Calculated properties

amorphous InGaZnO4 of low density (4.75 g/cm³), O atom (bonded to 3 In and 1 Zn at 2.07 to 2.27 Å), defect-free, quenched sample 1 by r2SCAN meta-GGA (remark: such values missed their lab check; a learned potential made the glass; the sign means little, as η is near 1) -> ¹⁷O NMR quadrupolar coupling parameter C_Q -3.07 MHz, electric-field-gradient (EFG) asymmetry η 0.95